First-principles data

Within harmonic transition-state theory on r2SCAN+rVV10//rev-vdW-DF2, the reaction Mo(CH2CHCH2)2* → Mo(CH2CHCH2)(CH2CHCH)* + H* on Mo(110) (remark: the same calculation in rev-vdW-DF2 missed its lab check on barriers) is found to have a log10 of the forward rate constant in s⁻¹ at 200 °C of 7.3, a log10 of the forward rate constant in s⁻¹ at 300 °C of 8.4, a log10 of the forward rate constant in s⁻¹ at 400 °C of 9.1 and a log10 of the reverse rate coefficient in s⁻¹ per surface site at 300 °C, for unit coverages of the reacting species of 7.2.

Within harmonic transition-state theory on r2SCAN+rVV10//rev-vdW-DF2, conversion of the ring species cyclo[CH₂CH₂CH₂CH₂CH₂CH₂]* to cyclo[CH₂CH₂CH₂CH₂CH₂CH]* with release of H* onto Ru(101̄1) (remark: the same calculation in rev-vdW-DF2 missed its lab check on barriers) is found to have a log10 of the forward rate constant in s⁻¹ at 200 °C of 7.9, a log10 of the forward rate constant in s⁻¹ at 300 °C of 8.7, a log10 of the forward rate constant in s⁻¹ at 400 °C of 9.3, a log10 of the reverse rate coefficient in s⁻¹ per surface site at 300 °C, for unit coverages of the reacting species of 3.7 and a base-10 logarithm of the reactive sticking coefficient at 300 °C of 0.0.